Calculated properties

r2SCAN+rVV10 run on melt-quenched amorphous Si₃₅.₁La₂.₂O₄₀.₇N₂₁.₉ (remark: a learned potential made the glass) finished: Cahill-Pohl minimum thermal conductivity at room temperature = 1.2 W m-1 K-1, high-temperature minimum thermal conductivity (Cahill model) = 1.5 W m-1 K-1, longitudinal speed of sound = 7.13 km s⁻¹, transverse elastic wave velocity = 4.08 km s⁻¹